gas-phase dissociation GaMe(NH2)2⁻ → GaMe(NH2)⁻ + NH2 / ωB97M-V//ωB97X-D3(BJ) (remark: not checked against measurements; the ion is at best metastable) / fragmentation energy at 0 K: 2.32 eV
gas-phase dissociation InH(OiPr)⁺ → InH + OiPr⁺ (rearranged) / ωB97M-V//ωB97X-D3(BJ) (remark: not checked against measurements) / fragmentation energy at 0 K: 0.73 eV
gas-phase dissociation RhCp(thf)⁺ → RhCp + THF⁺, thf: tetrahydrofuran / ωB97M-V//ωB97X-D3(BJ) (remark: not checked against measurements) / fragmentation energy at 0 K: 4.42 eV
the gas-phase dissociation Rh(MeCp)(C2H4)⁺ → Rh(MeCp)⁺ + C2H4 / ωB97M-V//ωB97X-D3(BJ) (remark: not checked against measurements) / fragmentation energy at 0 K: 1.61 eV
gas-phase dissociation Si(nBu)F3⁻ → SiF3 + nBu⁻ / ωB97M-V//ωB97X-D3(BJ) (remark: not checked against measurements; the ion is at best metastable; a dipole-bound anion wouldn't show in this basis) / fragmentation energy at 0 K: 3.38 eV
gas-phase dissociation SnEt3Cl⁺ → SnEt3 + Cl⁺ / ωB97M-V//ωB97X-D3(BJ) (remark: not checked against measurements) / fragmentation energy at 0 K: 8.85 eV
gas-phase dissociation SnMe(vinyl)⁻ → Sn(vinyl) + CH3⁻ / ωB97M-V//ωB97X-D3(BJ) (remark: not checked against measurements) / fragmentation energy at 0 K: 3.20 eV
gas-phase dissociation C6F14⁻ (much stretched) → CF3CF2CF2CF2CF2CF2 + F⁻, parent molecule: perfluorohexane / ωB97M-V//ωB97X-D3(BJ) (remark: not checked against measurements) / fragmentation energy at 0 K: 2.08 eV
gas-phase dissociation YCl3(OMe2)⁺ → YCl3⁺ + Me2O / ωB97M-V//ωB97X-D3(BJ) (remark: not checked against measurements) / fragmentation energy at 0 K: 2.21 eV
gas-phase dissociation HfCp2Me2⁻ → HfCp2Me + CH3⁻ / ωB97M-V//ωB97X-D3(BJ) (remark: not checked against measurements; more diffuse functions might bind the anion more; the ion is at best metastable) / fragmentation energy at 0 K: 2.76 eV
the gas-phase dissociation InH(NEt2)⁻ → InH + NEt2⁻ / ωB97M-V//ωB97X-D3(BJ) (remark: not checked against measurements) / fragmentation energy at 0 K: 2.04 eV
gas-phase dissociation ZrCpF3⁺ → ZrF3 + Cp⁺ / ωB97M-V//ωB97X-D3(BJ) (remark: not checked against measurements) / fragmentation energy at 0 K: 3.27 eV